First-principles data

r2SCAN run on Rh₃Sc₃Ge₂As (P-62m) finished: number of electrons in occupied 4p states per Ge atom = 3.2, occupied Ge 4p band centre relative to EF = -3.04 eV, number of electrons in occupied 4s states per As atom = 1.5, occupied As 4s band centre relative to EF = -12.54 eV, number of electrons in occupied 4p states per As atom = 3.6, occupied As 4p band centre relative to EF = -4.81 eV
r2SCAN run on Rh₂CoSc₃ (P4/mmm) finished: number of electrons in occupied 3d states per Sc atom = 1.8, occupied Sc 3d band centre relative to EF = -2.29 eV, number of electrons in occupied 3d states per Co atom = 7.9, occupied Co 3d band centre relative to EF = -1.86 eV, number of electrons in occupied 4d states per Rh atom = 8.4, occupied Rh 4d band centre relative to EF = -2.79 eV
r2SCAN run on Co₁₂Nd₂P₇ (P-6) finished: number of electrons in occupied 5d states per Nd atom = 2.7, occupied Nd 5d band centre relative to EF = -3.45 eV, number of electrons in occupied 3d states per Co atom = 7.9, occupied Co 3d band centre relative to EF = -2.28 eV, number of electrons in occupied 3p states per P atom = 3.7, occupied P 3p band centre relative to EF = -5.27 eV
r2SCAN+U+rVV10 run on MoCoTeO₆ (P2₁2₁2) finished: number of electrons in occupied 3d states per Co atom = 7.2, normalized first moment of the occupied Co 3d projected density of states about the VBM = -2.44 eV, number of electrons in occupied 4d states per Mo atom = 3.4, normalized first moment of the occupied Mo 4d projected density of states about the VBM = -4.65 eV, number of electrons in occupied 5s states per Te atom = 1.4, normalized first moment of the occupied Te 5s projected density of states about the VBM = -8.20 eV
r2SCAN+rVV10 run on C₁₆H₁₂N₆Pd (P2₁/c) finished: number of electrons in occupied 1s states per H atom = 0.7, normalized first moment of the occupied H 1s projected density of states about the VBM = -6.47 eV
r2SCAN run on SnPd₇Sb₂Te₂ (I4/mmm) finished: number of electrons in occupied 5p states per Te atom = 4.1, occupied Te 5p band centre relative to EF = -3.39 eV
r2SCAN run on PdY (Pnma) finished: number of electrons in occupied 4d states per Y atom = 1.9, occupied Y 4d band centre relative to EF = -2.25 eV, number of electrons in occupied 4d states per Pd atom = 9.3, occupied Pd 4d band centre relative to EF = -3.44 eV
r2SCAN run on Sr₂Si₅N₈ (Pmn2₁) finished: number of electrons in occupied 3p states per Si atom = 1.2, normalized first moment of the occupied Si 3p projected density of states about the VBM = -5.15 eV, number of electrons in occupied 2p states per N atom = 4.6, normalized first moment of the occupied N 2p projected density of states about the VBM = -3.43 eV
r2SCAN+U run on CoCu₆F₁₂ (P-1) finished: number of electrons in occupied 3d states per Cu atom = 9.4, occupied Cu 3d band centre relative to EF = -3.74 eV, number of electrons in occupied 3d states per Co atom = 7.1, occupied Co 3d band centre relative to EF = -3.74 eV, number of electrons in occupied 2p states per F atom = 5.7, occupied F 2p band centre relative to EF = -5.89 eV
r2SCAN+rVV10 run on Rb3CuTe2 (R-3c) finished: number of electrons in occupied 4p states per Rb atom = 6.0, normalized first moment of the occupied Rb 4p projected density of states about the VBM = -11.11 eV, number of electrons in occupied 3d states per Cu atom = 9.8, normalized first moment of the occupied Cu 3d projected density of states about the VBM = -1.24 eV, number of electrons in occupied 5s states per Te atom = 1.8, normalized first moment of the occupied Te 5s projected density of states about the VBM = -9.53 eV
r2SCAN+U run on Ti3V2O9 (C2/c) finished: number of electrons in occupied 3d states per Ti atom = 1.9, normalized first moment of the occupied Ti 3d projected density of states about the VBM = -4.85 eV, number of electrons in occupied 3d states per V atom = 3.1, normalized first moment of the occupied V 3d projected density of states about the VBM = -2.41 eV, number of electrons in occupied 2p states per O atom = 4.9, normalized first moment of the occupied O 2p projected density of states about the VBM = -4.18 eV
r2SCAN+rVV10 run on In₃HgF₃ (P2₁/m) finished: number of electrons in occupied 5d states per Hg atom = 9.9, occupied Hg 5d band centre relative to EF = -7.65 eV, number of electrons in occupied 5s states per In atom = 1.4, occupied In 5s band centre relative to EF = -4.33 eV, number of electrons in occupied 5p states per In atom = 1.1, occupied In 5p band centre relative to EF = -4.60 eV
r2SCAN run on AlMn₃ (Pmmm) finished: number of electrons in occupied 3d states per Mn atom = 5.7, occupied Mn 3d band centre relative to EF = -2.80 eV, number of electrons in occupied 3p states per Al atom = 2.7, occupied Al 3p band centre relative to EF = -3.52 eV
r2SCAN run on VNi9Ga2 (P4/mmm) finished: number of electrons in occupied 3d states per V atom = 3.9, occupied V 3d band centre relative to EF = -2.87 eV, number of electrons in occupied 3d states per Ni atom = 8.8, occupied Ni 3d band centre relative to EF = -2.07 eV, number of electrons in occupied 4s states per Ga atom = 1.3, occupied Ga 4s band centre relative to EF = -7.53 eV
r2SCAN run on AlGaNi (Pnma) finished: number of electrons in occupied 3p states per Al atom = 2.1, occupied Al 3p band centre relative to EF = -4.17 eV
r2SCAN run on AuAsF₆ (Ia-3) finished: number of electrons in occupied 5d states per Au atom = 9.9, normalized first moment of the occupied Au 5d projected density of states about the VBM = -0.48 eV, number of electrons in occupied 4s states per As atom = 0.6, normalized first moment of the occupied As 4s projected density of states about the VBM = -11.28 eV, number of electrons in occupied 4p states per As atom = 0.9, normalized first moment of the occupied As 4p projected density of states about the VBM = -7.52 eV